Computed values

1. InZnAu4Sr, (100)-oriented slab, approx. thickness 7 Å, Ag instead of the outermost Au: HSE06 DOS near EF (about ±0.2 eV) 0.295 states/eV per atom
2. NbO-type WN(110) surface, d_slab = 6.7 Å: r²SCAN+SOC DOS near EF (about ±0.2 eV) 0.553 states/eV per atom
3. Ga3Nb5(101) surface (I4/mcm, #140), d_slab = 11.3 Å: BEEF-vdW DOS near EF (about ±0.2 eV) 0.896 states/eV per atom
4. Cu2Al (Cmcm), (001) surface, 4.2 Å film: r²SCAN DOS near EF (about ±0.2 eV) 0.457 states/eV per atom
5. Bi2PdLa, (101)-oriented slab, thickness ≈ 8 Å, indices referred to the ordered cell: HSE12 DOS near EF (about ±0.2 eV) 0.441 states/eV per atom
6. ZnRh3Hf4 (I4/mmm, #139): r²SCAN DOS near EF (about ±0.2 eV) 0.575 states/eV per atom
7. InTi2N (R-3m, #166): LDA DOS near EF (about ±0.2 eV) 0.629 states/eV per atom, Fermi velocity averaged over the Fermi surface 2.395 10⁵ m/s
8. tetragonal CsO2: r²SCAN+D3(BJ) DOS near EF (about ±0.2 eV) 2.310 states/eV per atom, Fermi velocity averaged over the Fermi surface 0.928 10⁵ m/s
9. Ni7Nb2(001) surface (C2/m, #12), d_slab = 5.9 Å: rMS-RPBEl (remark: doubtful) DOS near EF (about ±0.2 eV) 1.056 states/eV per atom
10. Ta2TiGe6 (C222, #21): r²SCAN DOS near EF (about ±0.2 eV) 0.273 states/eV per atom
11. Ni2PtCo2, (110)-oriented slab, film thickness ~7 Å, plane indexed on the ordered lattice, Mn replacing the outermost Pt atoms: HSE06 (remark: doubtful: the cells may be in different spin or electronic states, so their differences needn't come from the stated change) DOS near EF (about ±0.2 eV) 0.223 states/eV per atom, spin polarisation in the vicinity of the Fermi level -4.61 %, largest atomic spin magnetic moment 4.358 μ_B
12. Au6SrGe(10-10) surface (R-3m, #166), d_slab = 9.9 Å: PBEsol DOS near EF (about ±0.2 eV) 0.335 states/eV per atom
13. IrFeLaSi2(100) surface (I-4m2, #119), d_slab = 8.1 Å: r²SCAN DOS near EF (about ±0.2 eV) 0.498 states/eV per atom, spin polarisation in the vicinity of the Fermi level -11.94 %, largest atomic spin magnetic moment 2.435 μ_B
14. TiF (R-3m, #166), nanosheet, 4 monolayers: HISS DOS near EF (about ±0.2 eV) 0.238 states/eV per atom
15. GaCuSrN(100) surface (P4/nmm, #129), d_slab = 15.0 Å: HSE06 DOS near EF (about ±0.2 eV) 0.256 states/eV per atom
16. Pd5BiSe2 (I4/mmm), sheet, 2 layers: r²SCAN+D3(BJ) (remark: doubtful) DOS near EF (about ±0.2 eV) 0.536 states/eV per atom
17. GaInZn(001) surface (C2/m, #12), d_slab = 17.9 Å: MVS (remark: doubtful: the run may have ended in a false, metastable or unconverged electronic or spin state) DOS near EF (about ±0.2 eV) 0.383 states/eV per atom
18. Al4CuAg2 (Imm2, #44): r²SCAN+D3(BJ)-ATM DOS near EF (about ±0.2 eV) 0.329 states/eV per atom
19. FeCuSb(100) surface (P4/nmm, #129), d_slab = 5.8 Å: r²SCAN DOS near EF (about ±0.2 eV) 0.428 states/eV per atom, spin polarisation in the vicinity of the Fermi level 5.92 %, largest atomic spin magnetic moment 2.992 μ_B
20. SnNiRhLaSb(100) surface (P4/nmm, #129), d_slab = 4.4 Å: HSE12s+SOC DOS near EF (about ±0.2 eV) 0.499 states/eV per atom
21. SnCuAu4Mg2(10-10) surface (R-3m, #166), d_slab = 5.3 Å: r²SCAN (remark: doubtful) DOS near EF (about ±0.2 eV) 0.337 states/eV per atom
22. EuFe2Si2 (I4/mmm): PBEsol+U+SOC DOS near EF (about ±0.2 eV) 1.234 states/eV per atom, largest atomic spin magnetic moment 6.393 μ_B, magnitude of the largest atomic orbital magnetic moment 0.754 μ_B
23. Sn3Sb2As(110) surface (I4/mmm, #139), d_slab = 12.0 Å: r²SCAN DOS near EF (about ±0.2 eV) 0.363 states/eV per atom
24. Sc4Te4Se (C2/m): r²SCAN+SOC DOS near EF (about ±0.2 eV) 0.449 states/eV per atom
25. Ir5MoTi4 (P4/mmm, #123): r²SCAN DOS near EF (about ±0.2 eV) 0.836 states/eV per atom
26. Zn3Sr(11-20) surface (R-3m, #166), d_slab = 4.3 Å: r²SCAN+SOC DOS near EF (about ±0.2 eV) 0.791 states/eV per atom
27. PdNbHf(100) surface (P4/nmm, #129), d_slab = 6.8 Å: LDA DOS near EF (about ±0.2 eV) 1.034 states/eV per atom
28. Zn6RuCa2 (P-3m1, #164): r²SCAN+SOC DOS near EF (about ±0.2 eV) 0.395 states/eV per atom
29. InGaTe, (11-20) film, about 8 Å thick: LDA DOS near EF (about ±0.2 eV) 0.295 states/eV per atom
30. Hf2MoPd (P4/mmm): LDA DOS near EF (about ±0.2 eV) 0.673 states/eV per atom, Fermi velocity averaged over the Fermi surface 4.052 10⁵ m/s
31. Ga2ZnAg4Ca (R-3m, #166): PBEsol DOS near EF (about ±0.2 eV) 0.333 states/eV per atom, GH 20.30 GPa, Young's modulus E in the Hill approximation 55.42 GPa, elastic stiffness constant C11 135.9 GPa, elastic stiffness constant C12 73.05 GPa, elastic stiffness constant C13 44.63 GPa
32. Sc4CN (C2/m), (010) surface, 4.9 Å film: r²SCAN DOS near EF (about ±0.2 eV) 1.022 states/eV per atom